Relaxed structures from a DFT study of a Si vacancy near the interface of nitrided SiO2 on the polar faces of 4H-SiC

They can include metastable forms and reference structures, such as a clean host or a free molecule. Learned potentials proposed many of the starting structures, and made any amorphous part.

A periodic cell (C83H3N13O62Si121, charge +1, net moment 1 μB), relaxed in r2SCAN:
282
Lattice="11.0972 0 0 -0.4268 11.089 0 -0.4669 -0.38 26.8402" pbc="T T T"
C 7.986 0.699 0.549
C 2.03 2.058 0.711
C 3.29 7.288 0.697
C 0.211 7.947 0.689
C 10.131 2.938 0.797
C 6.344 6.513 0.759
N 5.008 1.375 0.927
C 1.218 5.057 0.864
N 8.377 8.784 0.891
N 5.409 9.563 0.87
N 2.453 10.248 0.943
N 10.545 10.969 0.899
N 7.097 3.605 0.975
N 4.197 4.283 0.975
N 9.252 5.823 1.011
Si 9.731 1.133 1.307
Si 5.031 7.851 1.283
Si 1.997 8.549 1.333
Si 10.048 9.287 1.295
Si 7.106 10.005 1.256
Si 1.58 0.323 1.357
Si 6.683 1.9 1.354
Si 3.761 2.587 1.361
Si 0.766 3.33 1.422
Si 8.779 4.134 1.432
Si 5.845 4.775 1.437
Si 2.948 5.513 1.425
Si 8.051 7.074 1.407
Si 4.143 10.756 1.361
Si -0.156 6.248 1.466
C 1.582 0.376 3.249
C 9.687 1.131 3.215
C 6.714 1.853 3.247
C 4.999 7.77 3.203
C 1.997 8.494 3.232
C 10.129 9.236 3.212
C 7.133 10.025 3.19
C 3.718 2.589 3.261
C 0.75 3.331 3.292
C 8.834 4.085 3.302
C 5.86 4.826 3.307
C 2.887 5.561 3.295
C -0.116 6.284 3.318
C 7.983 7.054 3.284
C 4.147 10.73 3.252
Si 8.841 10.484 3.845
Si 6.282 0.136 3.879
Si 3.292 0.867 3.887
Si 0.304 1.602 3.88
Si 8.411 2.35 3.889
Si 5.432 3.087 3.898
Si 2.458 3.827 3.91
Si 10.55 4.558 3.919
Si 7.561 5.326 3.924
Si 4.587 6.06 3.906
Si 1.595 6.782 3.904
Si 9.694 7.535 3.904
Si 6.703 8.295 3.863
Si 3.715 9.003 3.862
Si 0.725 9.736 3.868
C 6.284 0.133 5.787
C 3.298 0.87 5.785
C 0.305 1.603 5.776
C 8.418 2.346 5.788
C 5.442 3.09 5.791
C 2.453 3.831 5.798
C 10.552 4.564 5.801
C 7.564 5.321 5.811
C 4.585 6.061 5.801
C 1.591 6.784 5.797
C 9.693 7.531 5.795
C 6.7 8.279 5.78
C 3.717 9 5.774
C 0.731 9.732 5.77
C 8.841 10.476 5.759
Si 1.587 0.366 6.384
Si 9.696 1.107 6.391
Si 6.715 1.854 6.418
Si 3.738 2.598 6.4
Si 0.739 3.332 6.397
Si 8.839 4.078 6.407
Si 5.859 4.82 6.42
Si 2.88 5.56 6.414
Si -0.124 6.297 6.404
Si 7.984 7.048 6.421
Si 4.998 7.782 6.42
Si 2.012 8.507 6.407
Si 10.122 9.253 6.402
Si 7.136 9.995 6.412
Si 4.15 10.726 6.405
C 1.593 0.363 8.271
C 9.699 1.1 8.279
C 6.717 1.856 8.318
C 3.748 2.603 8.281
C 0.739 3.335 8.282
C 8.836 4.079 8.289
C 5.857 4.819 8.316
C 2.881 5.562 8.304
C -0.129 6.298 8.289
C 7.987 7.044 8.326
C 4.994 7.78 8.324
C 2.007 8.504 8.309
C 10.126 9.252 8.303
C 7.138 9.991 8.321
C 4.151 10.726 8.31
Si -0.11 -0.115 8.915
Si 8.001 0.626 8.948
Si 5.005 1.365 8.939
Si 2.046 2.089 8.852
Si 10.105 2.829 8.874
Si 7.138 3.587 8.94
Si 4.152 4.326 8.943
Si 1.167 5.085 8.891
Si 9.271 5.796 8.932
Si 6.274 6.546 8.947
Si 0.296 8.012 8.931
Si 2.442 10.223 8.922
Si 3.286 7.284 8.958
Si 8.426 8.77 8.953
Si 5.428 9.498 8.957
C 2.067 2.091 10.708
C 10.107 2.82 10.737
C -0.092 -0.118 10.833
C 4.998 1.366 10.846
C 7.144 3.591 10.843
C 1.167 5.089 10.766
C 9.27 5.786 10.843
C 6.269 6.55 10.848
C 0.281 7.992 10.843
C 2.437 10.206 10.835
C 8.016 0.63 10.861
C 4.153 4.334 10.858
C 3.264 7.287 10.888
C 8.443 8.777 10.873
C 5.423 9.496 10.874
Si 0.749 3.315 11.175
Si 1.627 0.406 11.367
Si 8.874 4.044 11.446
Si 7.988 7.037 11.436
Si 9.753 1.126 11.468
Si 6.713 1.864 11.454
Si 3.713 2.606 11.462
Si 5.869 4.821 11.48
Si 2.849 5.546 11.48
Si -0.123 6.254 11.478
Si 4.979 7.763 11.499
Si 1.945 8.504 11.486
Si 10.171 9.259 11.487
Si 7.139 9.999 11.481
Si 4.126 10.733 11.473
C 0.784 3.286 12.91
C 6.704 1.864 13.328
C 7.975 7.039 13.303
C 9.844 1.121 13.388
C 3.686 2.636 13.379
C 8.917 4.015 13.375
C 5.9 4.827 13.4
C 2.839 5.532 13.416
C -0.142 6.207 13.446
C 4.92 7.749 13.422
C 1.787 8.521 13.434
C 7.142 9.999 13.376
C 4.03 10.74 13.377
C 10.301 9.243 13.461
Si 8.456 2.316 13.95
Si 2.244 3.786 13.903
Si -0.357 4.343 13.913
Si 7.656 5.295 13.931
Si 3.611 9.014 13.947
Si 6.225 0.158 13.974
Si 0.543 1.839 14.047
Si 5.434 3.117 14.008
Si 9.652 7.497 13.954
Si 6.677 8.262 13.989
Si 8.879 10.527 14.017
Si 3.171 0.974 14.062
Si 4.557 5.976 14.066
Si 1.539 6.658 14.102
C 0.572 9.13 14.135
C 0.793 3.437 15.241
H 6.681 8.223 15.469
N 0.651 9.221 15.502
O 8.403 2.158 15.586
O 7.917 5.412 15.552
O 3.482 8.919 15.57
O 8.545 10.706 15.633
N 6.274 0.404 15.713
O 3.6 0.989 15.669
O 4.544 5.683 15.704
N 9.423 7.737 15.65
N 5.37 3.102 15.767
N 1.637 6.742 15.878
Si 7.902 0.737 16.221
Si 2.127 8.381 16.249
Si 5.031 1.469 16.321
H 0.798 3.438 16.33
Si 8.938 6.283 16.448
Si 10.389 8.751 16.633
Si 5.007 4.498 16.747
O 10.322 5.432 16.712
Si 0.574 6.237 17.187
O -0.004 7.698 17.645
O 6.122 5.173 17.721
O 9.905 9.796 17.743
O 7.881 0.876 17.793
O 3.909 3.945 17.845
O 8.21 6.772 17.771
O 2.394 8.644 17.777
O 4.875 1.524 17.935
O 1.138 5.686 18.613
Si 6.861 6.345 18.551
O 5.952 7.677 18.694
Si 3.995 2.615 18.789
O 0.266 0.728 18.877
O 2.502 2.057 19.043
Si 10.034 10.503 19.204
Si 7.606 0.353 19.291
O 5.981 10.343 19.325
Si 2.4 8.931 19.362
O 2.073 10.506 19.485
Si 1.695 0.82 19.651
Si 5.496 8.837 19.734
O 8.548 10.723 19.714
O 3.898 8.745 19.901
O 7.425 5.802 19.953
Si 0.66 6.399 20.04
O 10.123 6.224 20.109
O 1.378 7.875 20.055
O 7.458 1.694 20.169
O 4.668 2.83 20.23
O -0.367 9.84 20.545
Si 8.801 5.508 20.763
O 8.943 3.881 20.857
O 1.35 0.924 21.241
O 6.144 8.457 21.154
Si 7.95 2.692 21.36
O 1.191 5.691 21.392
Si 5.153 2.621 21.758
O 6.582 3.373 21.92
Si 0.193 10.676 21.851
O 7.561 10.433 22.132
O 5.447 1.072 22.159
O 8.578 6.116 22.229
O 8.692 1.823 22.511
Si 6.577 9.21 22.503
O 10.494 -0.039 22.807
O 4.007 3.128 22.76
O 1.273 9.906 22.782
Si 8.947 0.3 23.01
Si 1.298 5.792 23.003
O 5.304 9.817 23.285
O 2.352 6.93 23.446
O 7.341 8.163 23.418
Si 5.273 0.249 23.546
O 1.842 4.374 23.523
Si 7.729 6.61 23.493
O 6.395 5.708 23.667
O -0.095 6.125 23.736
O 3.707 0.243 23.857
Si 3.19 3.667 24.037
Si 2.035 10.363 24.15
O 8.574 -0.018 24.568
O 4.596 7.325 24.701
O 6.118 0.889 24.792
O 4.194 4.69 24.786
Si 5.297 5.866 24.833
O 8.636 6.549 24.808
Si 2.998 7.533 24.793
O 2.579 9.069 24.925
O 1.499 0.133 25.114
O 2.646 2.54 25.063
Si 10.123 6.052 25.096
O -0.054 2.162 25.203
O 8.272 2.353 25.344
Si 7.585 0.863 25.518
O 9.97 4.469 25.458
Si 1.423 1.655 25.673
Si 9.732 2.909 25.817
O 2.528 6.711 26.12
O -0.286 7.142 26.12
O 6.136 5.861 26.209
H 0.794 4.684 26.613

A periodic cell (C83H3N13O62Si121, charge +1, net moment 1 μB), relaxed in r2SCAN:
282
Lattice="11.0972 0 0 -0.4268 11.089 0 -0.4669 -0.38 26.8402" pbc="T T T"
C 7.987 0.701 0.545
C 2.027 2.057 0.72
C 3.288 7.284 0.694
C 0.21 7.947 0.684
C 10.131 2.938 0.798
C 6.343 6.513 0.756
N 5.006 1.376 0.924
C 1.218 5.056 0.866
N 8.376 8.785 0.887
N 5.407 9.565 0.866
N 2.451 10.249 0.944
N 10.545 10.97 0.899
N 7.096 3.607 0.973
N 4.194 4.283 0.976
N 9.252 5.823 1.007
Si 7.105 10.007 1.248
Si 9.73 1.134 1.305
Si 6.682 1.901 1.347
Si 5.029 7.851 1.275
Si 1.996 8.55 1.327
Si 10.048 9.288 1.29
Si 1.578 0.323 1.359
Si 3.758 2.587 1.359
Si 0.765 3.33 1.424
Si 8.778 4.134 1.426
Si 5.843 4.776 1.434
Si 2.946 5.513 1.426
Si 8.051 7.075 1.4
Si 4.14 10.757 1.357
Si -0.156 6.248 1.462
C 9.684 1.133 3.213
C 6.711 1.856 3.241
C 4.995 7.772 3.197
C 1.994 8.496 3.228
C 10.127 9.238 3.209
C 7.13 10.028 3.183
C 4.144 10.733 3.248
C 1.579 0.377 3.251
C 3.714 2.591 3.26
C 0.746 3.333 3.294
C 8.832 4.087 3.298
C 5.857 4.828 3.304
C 2.884 5.562 3.296
C -0.118 6.287 3.317
C 7.982 7.056 3.278
Si 8.838 10.486 3.838
Si 6.278 0.14 3.872
Si 3.289 0.868 3.885
Si 0.3 1.603 3.879
Si 8.408 2.353 3.883
Si 5.428 3.089 3.893
Si 2.455 3.828 3.908
Si 10.548 4.56 3.916
Si 7.558 5.328 3.916
Si 4.584 6.063 3.901
Si 1.593 6.786 3.902
Si 9.692 7.537 3.899
Si 6.701 8.298 3.853
Si 3.712 9.006 3.857
Si 0.723 9.737 3.866
C 6.277 0.139 5.778
C 3.292 0.874 5.784
C 0.3 1.607 5.775
C 8.412 2.352 5.781
C 5.434 3.095 5.787
C 2.448 3.834 5.797
C 10.548 4.569 5.8
C 7.558 5.325 5.801
C 4.58 6.064 5.795
C 1.588 6.79 5.798
C 9.689 7.536 5.791
C 6.697 8.283 5.768
C 3.713 9.005 5.771
C 0.728 9.735 5.769
C 8.837 10.48 5.75
Si 1.583 0.37 6.384
Si 9.689 1.111 6.382
Si 6.708 1.861 6.409
Si 3.732 2.6 6.399
Si 0.735 3.335 6.395
Si 8.833 4.085 6.399
Si 5.854 4.825 6.415
Si 2.876 5.563 6.407
Si -0.126 6.303 6.402
Si 7.979 7.05 6.408
Si 4.997 7.786 6.41
Si 2.01 8.514 6.411
Si 10.118 9.258 6.398
Si 7.129 10 6.396
Si 4.144 10.73 6.403
C 1.586 0.368 8.271
C 9.688 1.109 8.268
C 6.707 1.867 8.306
C 3.738 2.608 8.285
C 0.733 3.342 8.286
C 8.827 4.093 8.28
C 5.85 4.827 8.311
C 2.877 5.564 8.297
C -0.132 6.309 8.289
C 7.982 7.046 8.307
C 4.996 7.782 8.309
C 2.009 8.514 8.316
C 10.119 9.262 8.297
C 7.125 10 8.297
C 4.142 10.731 8.308
Si -0.119 -0.101 8.913
Si 7.986 0.633 8.927
Si 5 1.369 8.933
Si 2.039 2.086 8.859
Si 10.09 2.841 8.858
Si 7.131 3.597 8.932
Si 4.149 4.332 8.942
Si 1.164 5.096 8.883
Si 9.267 5.81 8.929
Si 6.275 6.552 8.943
Si 3.293 7.283 8.946
Si 0.294 8.025 8.937
Si 8.408 8.775 8.923
Si 5.421 9.5 8.944
Si 2.434 10.238 8.94
C 2.051 2.093 10.723
C 10.085 2.842 10.717
C -0.114 -0.086 10.823
C 7.987 0.642 10.832
C 4.991 1.373 10.838
C 7.138 3.606 10.834
C 1.165 5.117 10.767
C 9.272 5.81 10.839
C 6.279 6.555 10.848
C 0.28 8.022 10.848
C 8.404 8.785 10.817
C 4.15 4.34 10.86
C 3.29 7.275 10.858
C 5.414 9.495 10.854
C 2.424 10.237 10.863
Si 0.728 3.326 11.131
Si 1.584 0.405 11.447
Si 9.705 1.149 11.429
Si 6.7 1.883 11.444
Si 8.863 4.075 11.44
Si 7.994 7.06 11.446
Si 10.118 9.286 11.444
Si 3.708 2.613 11.455
Si 5.869 4.834 11.484
Si 2.852 5.553 11.499
Si -0.126 6.29 11.494
Si 4.992 7.763 11.505
Si 1.979 8.502 11.468
Si 7.123 10.009 11.459
Si 4.138 10.734 11.469
C 0.753 3.4 12.865
C 1.654 0.743 13.33
C 9.726 1.197 13.338
C 6.685 1.895 13.318
C 8.01 7.071 13.318
C 2.105 8.333 13.311
C 9.95 9.276 13.297
C 3.693 2.639 13.37
C 8.901 4.064 13.365
C 5.908 4.847 13.403
C 2.836 5.514 13.449
C 4.986 7.737 13.435
C 7.117 10.027 13.35
C 4.136 10.721 13.371
C -0.128 6.264 13.454
Si 0.311 1.88 13.922
Si 8.398 2.377 13.942
Si 2.227 3.757 13.902
Si -0.392 4.416 13.919
Si 7.664 5.347 13.937
Si 6.264 0.175 13.965
Si 3.363 0.903 14.032
Si 5.441 3.146 14.008
Si 9.7 7.593 13.996
Si 6.719 8.281 13.991
Si 3.697 8.998 13.976
Si 8.822 10.583 13.975
Si 4.563 5.98 14.078
Si 1.552 6.735 14.117
C 0.722 3.324 15.183
O 7.954 5.46 15.549
H 6.736 8.281 15.473
O 3.642 0.991 15.65
O 8.394 2.203 15.58
O 3.499 8.944 15.595
O 8.565 10.758 15.602
N 6.309 0.423 15.705
O 4.54 5.688 15.716
N 9.553 7.77 15.71
N 5.381 3.118 15.761
N 1.58 6.831 15.895
N 0.773 9.418 16.085
Si 7.931 0.766 16.222
Si 5.072 1.48 16.316
H 0.697 3.267 16.271
Si 2.18 8.424 16.382
Si 8.996 6.305 16.456
O 10.357 5.399 16.697
Si 5.007 4.504 16.757
Si -0.626 8.717 16.84
Si 0.587 6.215 17.24
O 6.12 5.175 17.73
O 7.921 0.871 17.797
O 3.904 3.922 17.834
O 8.22 6.768 17.762
O 4.934 1.529 17.927
O -0.067 7.571 17.862
O 2.677 8.27 17.89
O 9.723 9.656 17.913
Si 6.874 6.349 18.549
O 1.175 5.592 18.634
O 5.954 7.673 18.712
O 0.284 0.624 18.85
Si 3.994 2.583 18.767
O 2.53 1.933 18.941
Si 7.614 0.396 19.307
O 2.056 10.349 19.302
O 6.037 10.336 19.342
Si 9.998 10.468 19.282
Si 2.496 8.794 19.402
Si 1.744 0.684 19.559
O 9.003 -0.197 19.841
Si 5.552 8.833 19.777
O 7.443 5.801 19.947
O 10.153 6.173 20.145
Si 0.692 6.33 20.055
O 1.448 7.79 20.132
O 3.964 8.785 20.064
O 7.376 1.747 20.153
O 4.602 2.816 20.232
O -0.385 9.792 20.604
Si 8.805 5.506 20.779
O 8.913 3.88 20.895
O 1.488 0.803 21.166
O 6.272 8.435 21.158
Si 7.892 2.707 21.368
O 1.207 5.601 21.411
Si 5.105 2.618 21.756
O 6.522 3.389 21.923
Si 0.227 10.662 21.857
O 5.417 1.073 22.156
O 8.568 6.145 22.232
O 7.633 10.399 22.187
O 8.618 1.827 22.519
Si 6.624 9.194 22.526
O 10.55 0.1 22.776
O 3.955 3.119 22.757
O 1.255 9.877 22.832
Si 8.986 0.329 23.017
Si 1.293 5.766 23.014
O 5.314 9.806 23.239
O 2.349 6.911 23.445
Si 5.277 0.23 23.532
Si 7.725 6.599 23.512
O 7.325 8.151 23.495
O 1.816 4.367 23.604
O 6.397 5.686 23.671
O -0.104 6.132 23.728
O 3.719 0.207 23.883
Si 3.179 3.652 24.06
Si 2.039 10.339 24.182
O 8.644 0.011 24.586
O 4.592 7.302 24.701
O 6.147 0.859 24.77
O 4.205 4.661 24.797
Si 5.299 5.846 24.834
O 8.632 6.515 24.827
Si 2.995 7.508 24.793
O 2.579 9.041 24.954
O 1.507 0.114 25.145
O 2.657 2.512 25.083
Si 10.129 6.045 25.094
O -0.053 2.146 25.209
O 8.269 2.369 25.351
Si 7.606 0.864 25.51
O 9.998 4.462 25.462
Si 1.423 1.64 25.685
Si 9.738 2.906 25.817
O 2.528 6.681 26.121
O -0.282 7.142 26.117
O 6.138 5.854 26.21
H 0.797 4.681 26.616

A periodic cell (C83H3N13O62Si121, charge -1, net moment 1 μB), relaxed in r2SCAN:
282
Lattice="11.0972 0 0 -0.4268 11.089 0 -0.4669 -0.38 26.8402" pbc="T T T"
C 7.987 0.706 0.543
C 2.027 2.063 0.717
C 3.286 7.29 0.693
C 0.208 7.952 0.684
C 10.13 2.944 0.797
C 6.34 6.519 0.755
N 5.007 1.382 0.923
C 1.217 5.062 0.864
N 8.376 8.79 0.886
N 5.407 9.57 0.865
N 2.452 10.254 0.943
N 10.545 10.975 0.898
N 7.096 3.613 0.971
N 4.195 4.289 0.973
N 9.251 5.828 1.004
Si 9.73 1.139 1.309
Si 5.028 7.857 1.28
Si 1.995 8.555 1.331
Si 10.047 9.293 1.296
Si 7.105 10.012 1.254
Si 1.578 0.329 1.363
Si 6.683 1.907 1.351
Si 3.759 2.593 1.363
Si 0.765 3.336 1.427
Si 8.778 4.14 1.431
Si 5.843 4.781 1.438
Si 2.945 5.519 1.428
Si 8.05 7.08 1.402
Si 4.141 10.762 1.362
Si -0.157 6.254 1.465
C 1.58 0.383 3.25
C 9.686 1.139 3.212
C 6.713 1.861 3.241
C 4.996 7.778 3.196
C 1.995 8.502 3.227
C 10.128 9.244 3.208
C 7.131 10.034 3.183
C 4.145 10.738 3.248
C 3.716 2.596 3.258
C 0.748 3.339 3.291
C 8.833 4.093 3.297
C 5.858 4.833 3.301
C 2.885 5.568 3.294
C -0.117 6.292 3.314
C 7.982 7.062 3.276
Si 8.84 10.492 3.846
Si 6.279 0.146 3.879
Si 3.29 0.874 3.893
Si 0.302 1.61 3.886
Si 8.409 2.358 3.891
Si 5.429 3.094 3.901
Si 2.456 3.833 3.914
Si 10.549 4.566 3.922
Si 7.559 5.333 3.922
Si 4.586 6.068 3.906
Si 1.593 6.791 3.908
Si 9.692 7.543 3.905
Si 6.702 8.303 3.86
Si 3.713 9.011 3.864
Si 0.724 9.743 3.874
C 6.279 0.145 5.778
C 3.294 0.879 5.784
C 0.303 1.613 5.775
C 8.415 2.358 5.782
C 5.437 3.1 5.787
C 2.451 3.84 5.794
C 10.551 4.575 5.798
C 7.561 5.33 5.8
C 4.584 6.07 5.792
C 1.591 6.796 5.795
C 9.691 7.543 5.788
C 6.699 8.289 5.766
C 3.716 9.01 5.77
C 0.731 9.742 5.769
C 8.839 10.487 5.75
Si 1.585 0.377 6.398
Si 9.693 1.117 6.394
Si 6.71 1.866 6.419
Si 3.733 2.607 6.412
Si 0.738 3.343 6.407
Si 8.836 4.091 6.41
Si 5.856 4.831 6.425
Si 2.88 5.569 6.416
Si -0.125 6.31 6.411
Si 7.982 7.055 6.418
Si 5 7.791 6.418
Si 2.012 8.519 6.421
Si 10.121 9.264 6.41
Si 7.131 10.006 6.406
Si 4.145 10.735 6.414
C 1.59 0.375 8.274
C 9.693 1.114 8.27
C 6.711 1.871 8.307
C 3.741 2.613 8.285
C 0.738 3.349 8.282
C 8.832 4.097 8.28
C 5.853 4.831 8.311
C 2.883 5.569 8.289
C -0.129 6.316 8.283
C 7.986 7.051 8.306
C 5.001 7.787 8.306
C 2.012 8.518 8.314
C 10.122 9.268 8.298
C 7.13 10.005 8.296
C 4.145 10.735 8.308
Si -0.113 -0.096 8.933
Si 7.992 0.637 8.94
Si 5.001 1.374 8.945
Si 2.04 2.094 8.881
Si 10.098 2.847 8.872
Si 7.136 3.602 8.944
Si 1.169 5.107 8.894
Si 9.273 5.814 8.94
Si 0.297 8.029 8.949
Si 8.413 8.779 8.936
Si 4.149 4.336 8.954
Si 6.279 6.557 8.954
Si 3.298 7.285 8.955
Si 5.425 9.504 8.954
Si 2.435 10.244 8.955
C 2.051 2.092 10.73
C 10.092 2.846 10.719
C -0.106 -0.086 10.829
C 7.995 0.644 10.835
C 4.996 1.374 10.838
C 7.144 3.608 10.836
C 1.172 5.123 10.752
C 9.279 5.812 10.84
C 6.283 6.557 10.849
C 0.284 8.026 10.847
C 8.411 8.786 10.817
C 4.153 4.34 10.86
C 3.295 7.276 10.851
C 5.42 9.496 10.854
C 2.428 10.239 10.86
Si 0.739 3.35 11.157
Si 9.718 1.152 11.448
Si 1.594 0.411 11.49
Si 6.705 1.882 11.452
Si 3.707 2.612 11.471
Si 8.872 4.076 11.452
Si 5.871 4.835 11.492
Si 2.851 5.555 11.506
Si -0.114 6.292 11.507
Si 8.001 7.061 11.458
Si 4.992 7.764 11.515
Si 1.985 8.503 11.479
Si 10.125 9.288 11.463
Si 7.129 10.008 11.469
Si 4.14 10.732 11.479
C 0.735 3.373 12.88
C 9.735 1.19 13.347
C 6.691 1.895 13.319
C 8.014 7.068 13.322
C 2.107 8.328 13.304
C 9.955 9.269 13.305
C 1.65 0.648 13.367
C 3.705 2.629 13.377
C 8.906 4.063 13.37
C 5.912 4.846 13.404
C 2.834 5.509 13.445
C 4.986 7.738 13.439
C 7.121 10.026 13.354
C 4.141 10.719 13.368
C -0.123 6.265 13.454
Si 0.354 1.876 13.909
Si 8.412 2.372 13.942
Si 2.221 3.747 13.899
Si -0.37 4.412 13.921
Si 7.669 5.347 13.944
Si 6.262 0.168 13.959
Si 3.344 0.892 14.025
Si 5.433 3.143 14
Si 9.712 7.597 14.015
Si 6.72 8.278 13.992
Si 3.68 8.999 13.984
Si 8.836 10.575 13.978
Si 4.557 5.979 14.073
Si 1.557 6.74 14.138
C 0.742 3.318 15.2
H 6.732 8.28 15.473
O 3.647 0.99 15.644
O 8.39 2.204 15.582
O 7.95 5.462 15.557
O 3.461 8.967 15.589
O 8.561 10.754 15.605
N 6.311 0.418 15.702
O 4.558 5.683 15.713
N 9.541 7.773 15.718
N 5.387 3.111 15.761
N 1.602 6.814 15.892
Si 7.932 0.762 16.211
N 0.756 9.512 16.171
Si 5.068 1.471 16.301
H 0.728 3.286 16.288
Si 2.076 8.518 16.359
Si 9.015 6.314 16.451
Si 5.003 4.493 16.745
O 10.364 5.389 16.683
Si -0.57 8.763 16.819
Si 0.605 6.226 17.197
O 6.104 5.152 17.748
O 7.918 0.872 17.793
O 3.894 3.91 17.826
O 8.236 6.714 17.782
O 4.931 1.518 17.921
O -0.07 7.557 17.85
O 2.687 8.264 17.854
O 9.625 9.563 17.944
Si 6.879 6.327 18.539
O 1.165 5.582 18.618
Si 3.976 2.566 18.742
O 5.976 7.664 18.701
O 0.282 0.557 18.806
O 2.511 1.92 18.924
Si 9.977 10.419 19.248
Si 7.624 0.392 19.296
Si 2.505 8.777 19.35
O 6.054 10.322 19.349
O 2.095 10.345 19.354
Si 1.731 0.654 19.52
Si 5.552 8.817 19.756
O 9.02 -0.153 19.858
O 7.418 5.792 19.963
Si 0.68 6.345 20.005
O 3.97 8.755 20.044
O 7.353 1.74 20.149
O 10.138 6.178 20.144
O 1.454 7.79 20.118
O 4.575 2.797 20.221
O -0.408 9.767 20.6
Si 8.795 5.505 20.764
O 8.902 3.875 20.892
O 1.441 0.812 21.13
O 6.259 8.422 21.155
Si 7.879 2.702 21.351
O 1.183 5.617 21.387
Si 5.092 2.607 21.734
Si 0.208 10.661 21.822
O 6.507 3.38 21.915
O 5.407 1.064 22.152
O 8.564 6.129 22.233
O 7.616 10.395 22.186
O 8.603 1.824 22.512
Si 6.611 9.186 22.514
O 10.54 0.088 22.77
O 3.952 3.11 22.752
O 1.247 9.899 22.815
Si 8.978 0.327 23.002
Si 1.28 5.772 22.981
O 5.308 9.801 23.244
O 2.34 6.908 23.437
Si 5.274 0.227 23.529
Si 7.72 6.596 23.503
O 7.317 8.147 23.489
O 1.809 4.371 23.572
O 6.389 5.687 23.672
O -0.107 6.133 23.727
O 3.719 0.208 23.893
Si 3.167 3.657 24.039
Si 2.027 10.346 24.165
O 8.641 0.015 24.579
O 4.579 7.308 24.691
O 6.146 0.858 24.766
O 4.189 4.67 24.781
Si 5.286 5.852 24.828
O 8.627 6.516 24.822
Si 2.98 7.51 24.783
O 2.556 9.042 24.939
O 1.502 0.122 25.14
O 2.644 2.526 25.073
Si 10.125 6.049 25.089
O -0.058 2.15 25.21
O 8.266 2.372 25.35
Si 7.605 0.864 25.505
O 9.993 4.465 25.46
Si 1.42 1.646 25.683
Si 9.734 2.91 25.819
O 2.524 6.689 26.118
O -0.29 7.147 26.114
O 6.122 5.859 26.206
H 0.797 4.688 26.614
